formula  space group  system  method  mean electron effective mass [electron masses]
N₃Sr₃V  Cmcm, orthorhombic  -  N12  1.12
KMg₄Sb₃  R3̄m, rhombohedral  -  PBEsol  0.29
Al₂Mg₂Se₅  P3̄m1, trigonal  -  SCAN+rVV10  0.21
CIn₄O₄  Cmc2₁, orthorhombic  -  PBEsol  0.16
LaScO3  P3m1  -  LDA  1.01
Li2HCl  R-3m  +3% biaxial strain in the (0001) plane  SCAN  0.49
B₂GaInP₄  P1, triclinic  -  r2SCAN  0.26
Hg₃Mg₅S₇Se  P3m1, trigonal  -  PBEsol  0.14